Computed values

[r²SCAN] orthorhombic CsCuO2 (Cmcm): energy of formation = -1.09 eV per atom
[r²SCAN] tetragonal La5Re3N11 (P4/mmm): density = 8.99 g/cm³, energy above competing phases = 45 meV/atom, cohesive energy = 6.08 eV/atom, states at Fermi level = 0.23 per eV per atom
[r²SCAN] tetragonal SrZnBiF (P4/nmm): density = 6.94 g/cm³, energy above competing phases = 13 meV/atom, cohesive energy = 3.47 eV/atom
[a learned potential, harmonic, on a structure that the potential relaxed and DFT didn't] monoclinic CsSeO3 (P2_1/m): lowest optical phonon at Γ (negative if imaginary) by a learned potential = -46 cm⁻¹, highest phonon at Γ without the LO shift by a learned potential = 940 cm⁻¹, lowest phonon among the waves that double the cell (negative if imaginary) by a learned potential = -55 cm⁻¹, most imaginary phonon (negative, or 0 if there is none) by a learned potential = -55 cm⁻¹, top of the phonon spectrum by a learned potential = 964 cm⁻¹
[r2SCAN fit to orders] VOF (P41212), transition: Curie: Curie-Weiss temperature by the fit to orders = 285 K, magnon bandwidth by the fit to orders = 126 meV, spin-wave stiffness by the fit to orders = 132 meV Å² [experiment: VOF (rutile, P42/mnm): Curie-Weiss temperature = -10 K]
[r²SCAN] monoclinic Li3MnScO5 (C2/m): net moment = 0.00 μB per atom
[r2SCAN+rVV10] triclinic NiRuTaTe2 (P1): density = 9.72 g/cm³, energy above competing phases = 47 meV/atom, cohesive energy = 5.35 eV/atom, states at Fermi level = 0.48 per eV per atom
[r2SCAN+rVV10] rhombohedral TlCo2SbO6 (R-3), without spin polarization: energy of formation = -1.36 eV per atom